* gaseous SiF(OH)2, name: fluorodihydroxosilicon: binary-encounter-Bethe (BEB) theory on G0W0 levels//ωB97X-D3(BJ) (remark: this method missed its lab check) peak value of the total electron ionisation cross-section Q_ion 7.71 Å²
* gaseous SOCl, name: chlorooxosulfur: binary-encounter-Bethe (BEB) theory on G0W0 levels//ωB97X-D3(BJ) (remark: this method missed its lab check) peak value of the total electron ionisation cross-section Q_ion 7.92 Å²
* gaseous YCl2(OEt), name: dichloro(ethoxo)yttrium: binary-encounter-Bethe (BEB) theory on G0W0 levels//ωB97X-D3(BJ) (remark: not checked against measurements) peak value of the total electron ionisation cross-section Q_ion 18.9 Å², electron ionization (EI) cross-section peak energy 72 eV
* gaseous SiMeI, name: iodo(methyl)silicon: binary-encounter-Bethe (BEB) theory on Hartree-Fock orbitals with an ωB97M-V threshold (remark: this method missed its lab check) peak value of the total electron ionisation cross-section Q_ion 12.0 Å²
* gaseous AlMe2(SMe), name: (methanethiolato)dimethylaluminium: binary-encounter-Bethe (BEB) theory on Hartree-Fock orbitals with an ωB97M-V threshold (remark: this method missed its lab check) peak value of the total electron ionisation cross-section Q_ion 15.7 Å²
* gaseous GaBr, name: gallium monobromide: binary-encounter-Bethe (BEB) theory on Hartree-Fock orbitals with an ωB97M-V threshold (remark: this method missed its lab check) peak value of the total electron ionisation cross-section Q_ion 7.54 Å²
* gaseous MgI(NH2), name: amidoiodomagnesium: binary-encounter-Bethe (BEB) theory on G0W0 levels//ωB97X-D3(BJ) (remark: this method missed its lab check) peak value of the total electron ionisation cross-section Q_ion 11.5 Å²
* gaseous GeMeCl3, name: trichloro(methyl)germane: binary-encounter-Bethe (BEB) theory on Hartree-Fock orbitals with an ωB97M-V threshold (remark: this method missed its lab check) peak value of the total electron ionisation cross-section Q_ion 14.5 Å²
* gaseous GaH3(NH3), name: amminetrihydridogallium: binary-encounter-Bethe (BEB) theory on G0W0 levels//ωB97X-D3(BJ) (remark: this method missed its lab check) peak value of the total electron ionisation cross-section Q_ion 7.87 Å²
* gaseous Si(OH)(OMe)3, name: hydroxytrimethoxysilane: binary-encounter-Bethe (BEB) theory on Hartree-Fock orbitals with an ωB97M-V threshold (remark: this method missed its lab check) peak value of the total electron ionisation cross-section Q_ion 16.7 Å²
* gaseous Ag(MeCp), name: (methylcyclopentadienyl)silver: binary-encounter-Bethe (BEB) theory on G0W0 levels//ωB97X-D3(BJ) (remark: not checked against measurements) peak value of the total electron ionisation cross-section Q_ion 22.6 Å², electron ionization (EI) cross-section peak energy 72 eV
* gaseous GeH(SiH3), name: hydrido(silyl)germanium: binary-encounter-Bethe (BEB) theory on G0W0 levels//ωB97X-D3(BJ) (remark: this method missed its lab check) peak value of the total electron ionisation cross-section Q_ion 9.74 Å²
* gaseous InPhCl2, name: dichloro(phenyl)indium: binary-encounter-Bethe (BEB) theory on G0W0 levels//ωB97X-D3(BJ) (remark: this method missed its lab check) peak value of the total electron ionisation cross-section Q_ion 24.4 Å²
* gaseous W(CO)5(SMe2), name: pentacarbonyl(dimethyl sulfide)tungsten: binary-encounter-Bethe (BEB) theory on G0W0 levels//ωB97X-D3(BJ) (remark: not checked against measurements) peak value of the total electron ionisation cross-section Q_ion 31.8 Å², electron ionization (EI) cross-section peak energy 78 eV
* gaseous AsH2(NH2), name: aminoarsine: binary-encounter-Bethe (BEB) theory on G0W0 levels//ωB97X-D3(BJ) (remark: this method missed its lab check) peak value of the total electron ionisation cross-section Q_ion 7.76 Å²
* gaseous Zn(OH)(dmap), name: (1-dimethylamino-2-propoxo)(hydroxo)zinc: binary-encounter-Bethe (BEB) theory on G0W0 levels//ωB97X-D3(BJ) (remark: this method missed its lab check) peak value of the total electron ionisation cross-section Q_ion 22.4 Å²
* gaseous SiCl3(OSiMe3), name: trichloro(trimethylsiloxy)silane: binary-encounter-Bethe (BEB) theory on Hartree-Fock orbitals with an ωB97M-V threshold (remark: this method missed its lab check) peak value of the total electron ionisation cross-section Q_ion 23.7 Å²
* gaseous Hf(NMe2)2(OiPr), name: bis(dimethylamido)(isopropoxo)hafnium: binary-encounter-Bethe (BEB) theory on G0W0 levels//ωB97X-D3(BJ) (remark: not checked against measurements) peak value of the total electron ionisation cross-section Q_ion 34.0 Å², electron ionization (EI) cross-section peak energy 72 eV
* gaseous RhCl(NH2), name: amidochlororhodium: binary-encounter-Bethe (BEB) theory on G0W0 levels//ωB97X-D3(BJ) (remark: not checked against measurements; a ground state's spin is unsure) peak value of the total electron ionisation cross-section Q_ion 13.1 Å², electron ionization (EI) cross-section peak energy 74 eV
* gaseous PtMe3(NH2), name: amidotrimethylplatinum: binary-encounter-Bethe (BEB) theory on Hartree-Fock orbitals with an ωB97M-V threshold (remark: not checked against measurements) peak value of the total electron ionisation cross-section Q_ion 17.7 Å², electron ionization (EI) cross-section peak energy 76 eV
* gaseous SbCl2, name: antimony dichloride: binary-encounter-Bethe (BEB) theory on G0W0 levels//ωB97X-D3(BJ) (remark: this method missed its lab check) peak value of the total electron ionisation cross-section Q_ion 11.7 Å²
* gaseous RhOCl, name: chlorooxorhodium: binary-encounter-Bethe (BEB) theory on G0W0 levels//ωB97X-D3(BJ) (remark: not checked against measurements) peak value of the total electron ionisation cross-section Q_ion 10.5 Å², electron ionization (EI) cross-section peak energy 80 eV
* gaseous InMe2(NMe2), name: (dimethylamido)dimethylindium: binary-encounter-Bethe (BEB) theory on G0W0 levels//ωB97X-D3(BJ) (remark: this method missed its lab check) peak value of the total electron ionisation cross-section Q_ion 20.3 Å²
* gaseous NiH(dmap), name: (1-dimethylamino-2-propoxo)hydridonickel: binary-encounter-Bethe (BEB) theory on G0W0 levels//ωB97X-D3(BJ) (remark: not checked against measurements) peak value of the total electron ionisation cross-section Q_ion 21.5 Å², electron ionization (EI) cross-section peak energy 86 eV
* gaseous SiH(NiPr2), name: (diisopropylamido)hydridosilicon: binary-encounter-Bethe (BEB) theory on Hartree-Fock orbitals with an ωB97M-V threshold (remark: this method missed its lab check) peak value of the total electron ionisation cross-section Q_ion 21.5 Å²
* gaseous SbH, name: antimony monohydride: binary-encounter-Bethe (BEB) theory on G0W0 levels//ωB97X-D3(BJ) (remark: this method missed its lab check) peak value of the total electron ionisation cross-section Q_ion 5.84 Å²
* gaseous SiF2, name: silicon difluoride: binary-encounter-Bethe (BEB) theory on G0W0 levels//ωB97X-D3(BJ) (remark: this method missed its lab check) peak value of the total electron ionisation cross-section Q_ion 5.04 Å²
* gaseous SnCl(NMe2)2, name: chlorobis(dimethylamido)tin: binary-encounter-Bethe (BEB) theory on G0W0 levels//ωB97X-D3(BJ) (remark: this method missed its lab check) peak value of the total electron ionisation cross-section Q_ion 25.3 Å²
* gaseous Ti(OtBu)4, name: tetrakis(tert-butoxo)titanium: binary-encounter-Bethe (BEB) theory on G0W0 levels//ωB97X-D3(BJ) (remark: not checked against measurements) peak value of the total electron ionisation cross-section Q_ion 58.3 Å², electron ionization (EI) cross-section peak energy 76 eV
* gaseous RuF2(NH2), name: amidodifluororuthenium: binary-encounter-Bethe (BEB) theory on G0W0 levels//ωB97X-D3(BJ) (remark: not checked against measurements; a ground state's spin is unsure) peak value of the total electron ionisation cross-section Q_ion 10.9 Å², electron ionization (EI) cross-section peak energy 93 eV
* gaseous SnCl(OH), name: chloro(hydroxo)tin: binary-encounter-Bethe (BEB) theory on G0W0 levels//ωB97X-D3(BJ) (remark: this method missed its lab check) peak value of the total electron ionisation cross-section Q_ion 9.51 Å²
* gaseous SbFCl, name: chlorofluoroantimony: binary-encounter-Bethe (BEB) theory on Hartree-Fock orbitals with an ωB97M-V threshold (remark: this method missed its lab check) peak value of the total electron ionisation cross-section Q_ion 7.90 Å²